Computed values

- amorphous indium gallium zinc oxide with an atomic ratio of In:Ga:Zn = 3:1:2, 96 O atoms, melt-quench model no. 3, without defects: r²SCAN with semicore states (remark: such values missed their lab check; a learned potential made the glass) overall mean magnitude of the ¹⁷O NMR quadrupolar coupling C_Q 3.20 MHz, average absolute nuclear quadrupole coupling constant (C_Q) of ¹⁷O for the 36 sites with 3-fold metal coordination 4.52 MHz, average absolute nuclear quadrupole coupling constant (C_Q) of ¹⁷O for the 60 sites with 4-fold metal coordination 2.40 MHz
- amorphous InGaZnO4 cooled from the melt at 3 K/ps, 96 O atoms, melt-quench model no. 8, without defects: LAK on r²SCAN geometries (remark: such values missed their lab check; a learned potential made the glass) overall mean magnitude of the ¹⁷O NMR quadrupolar coupling C_Q 3.12 MHz, average absolute nuclear quadrupole coupling constant (C_Q) of ¹⁷O for the 37 sites with 3-fold metal coordination 4.22 MHz, average absolute nuclear quadrupole coupling constant (C_Q) of ¹⁷O for the 58 sites with 4-fold metal coordination 2.41 MHz